First-principles data

alpha-Al2O3 [R-3c], Zn on Al's site next to Zr on Al's site, charge +1, spin 1/2, about C1 symmetry, nucleus: Al with 6 O at 1.85 to 1.96 Å, 1.93 Å from the atom with the most spin / HSE / quadrupole coupling eQVzz/h of ²⁷Al: 4.06 MHz / field-gradient asymmetry η: 0.75 / net spin on the atom (in its Voronoi cell): -0.005 electrons / net s spin on the atom (in its PAW sphere): -0.002 electrons / net p spin on the atom (in its PAW sphere): -0.003 electrons / net d spin on the atom (in its PAW sphere): -0.001 electrons
wurtzite AlN [P6₃mc], Re_Al, charge -1, spin 5/2, about C3v symmetry, nucleus: Al with 4 N at 1.85 to 1.90 Å, 3.22 Å from the atom with the most spin, mean of 3 alike / HSE / quadrupole coupling eQVzz/h of ²⁷Al: -2.46 MHz / field-gradient asymmetry η: 0.68 / net spin on the atom (in its Voronoi cell): 0.018 electrons / net s spin on the atom (in its PAW sphere): 0.003 electrons / net p spin on the atom (in its PAW sphere): 0.004 electrons / net d spin on the atom (in its PAW sphere): 0.004 electrons